DFT results

Task: estimate the PBEsol+DMFT result for trigonal CaNi2As2 (space group P-3m1).
Answer: largest lasting moment of a d shell in the paramagnet 0.074 μB, largest instantaneous moment of a d shell 1.023 μB and mass enhancement of the quasiparticles 1.257